compound & system & theory & remark & Ga 1s BE shift (initial state only) vs. mean Ga BE of the defect-free film [eV] & initial-state chemical shift of the Ga 1s XPS binding energy from the same atom's defect-free value [eV] \\
\hline
amorphous In-Ga-Zn oxide (In:Ga:Zn = 2:3:1) & Ga atom (bonded to 4 O; 3.39 Å from the defect) at interstitial H (charge -1; as a hydroxyl; nearest metals Ga at 2.5 Å, In at 2.6 Å, In at 2.7 Å, In at 3.0 Å and In at 3.2 Å) & r2SCAN & not checked against measurements; a learned potential made the glass; it may ionize in a larger cell; metals trap two of the electrons, and in HSE06 such forms are almost never as stable as charge +1; without the cell's charged background, about 0.2 eV higher per unit of positive charge; with the core hole its sign may differ & 0.05 & 0.09 \\
amorphous Ga-Zn-O with Ga:Zn = 5:1 & Ga atom (bonded to 4 O; 3.00 Å from the defect) at an O vacancy with one H 2.4 Å away (charge -1; as H on metal; the missing O was bonded to 3 Ga; the metals nearest to the vacant site are Ga at 1.5 Å, Ga at 1.7 Å, Ga at 2.1 Å, Ga at 3.1 Å and Zn at 3.4 Å) & r2SCAN & not checked against measurements; a learned potential made the glass; metals trap two of the electrons; without the cell's charged background, about 0.2 eV higher per unit of positive charge; with the core hole its sign may differ & -0.38 & -0.06 \\
amorphous In-Ga-O with In:Ga = 1:5 & Ga atom (bonded to 4 O; 3.29 Å from the defect) at an O vacancy holding one H (charge +1; as H on metal; the missing O was bonded to 1 In and 2 Ga; nearest metals Ga at 1.6 Å, Ga at 2.0 Å, In at 2.5 Å, Ga at 3.3 Å and Ga at 3.6 Å) & r2SCAN & not checked against measurements; a learned potential made the glass; without the cell's charged background, about 0.2 eV higher per unit of positive charge; with the core hole its sign may differ & -0.59 & 0.13 \\
amorphous Ga-Zn oxide (Ga:Zn = 1:1) & Ga atom (bonded to 4 O; 2.52 Å from the defect) at an O vacancy (charge +2; the missing O was bonded to 3 Ga; nearest metals Ga at 1.8 Å, Ga at 2.2 Å, Ga at 2.5 Å, Zn at 2.9 Å and Zn at 3.8 Å) & r2SCAN & not checked against measurements; a learned potential made the glass; includes a lasting rearrangement of the glass; without the cell's charged background, about 0.2 eV higher per unit of positive charge; with the core hole its sign may differ & -0.05 & 0.05 \\